Simulation summary

[HSE] HgBeF4 (space group Cmcm): theoretical VBM–CBM gap = 4.59 eV
[HSEsol] Cu6Cd6Al5GeS18 (space group #6): theoretical VBM–CBM gap = 0.71 eV